HSE06 hybrid DFT run on C13H9NO4 [P-1, no. 2] finished: theoretical energy gap = 1.59 eV